Simulation summary

DFT-HSE06 run on monoclinic zirconium dioxide in P21/c, pair made of Ca substituting for Zr and Ta substituting for Zr, charge -2, spin 1/2, about C1 symmetry, nucleus: Zr with 7 O at 2.06 to 2.27 Å, 3.43 Å from the atom with the most spin (remark: hardly checked against measurements for such a metal; the isotropic part is numerically unsure by about 3 MHz; the isotropic part lacks core polarization) finished: isotropic hyperfine parameter a for zirconium-91 = -10.6 MHz
PBEsol on HSE06 geometries run on HZO (HfZrO4) in Pc, pair made of Al substituting for Hf and W substituting for Hf, polar orthorhombic phase, Hf and Zr in alternate (001) planes, charge 0, spin 1/2, about C1 symmetry, nucleus: Zr with 7 O at 2.06 to 2.27 Å, 3.39 Å from the atom with the most spin (remark: hardly checked against measurements for such a metal; the isotropic part is numerically unsure by about 3 MHz; the isotropic part lacks core polarization) finished: isotropic hyperfine parameter a for zirconium-91 = -8.55 MHz
DD-PBE0 on HSE06 geometries run on tetragonal zirconium orthosilicate (ZrSiO4) in I41/amd, pair made of F substituting for O and F substituting for O, charge +1, spin 1/2, about C2 symmetry, nucleus: Zr with 6 O at 2.14 to 2.33 Å and 2 F at 2.32 Å, with the most spin (remark: hardly checked against measurements for such a metal; this charge is never the stable one; much of the isotropic part may be the PAW potential's error; the isotropic part is numerically unsure by about 3 MHz; the orbital term is left out, and may be large; the isotropic part lacks core polarization) finished: isotropic hyperfine parameter a for zirconium-91 = 186 MHz